transition-state theory on r2SCAN+rVV10 run on a single Re adatom on W(110) (remark: this method missed its lab check on barriers) finished: hopping rate per path in the easiest direction at 25 °C = 2.1e-06 s⁻¹, hopping rate per path in the easiest direction at 100 °C = 0.0082 s⁻¹, hopping rate per path in the easiest direction at 250 °C = 100 s⁻¹, hopping rate per path in the easiest direction at 400 °C = 19000 s⁻¹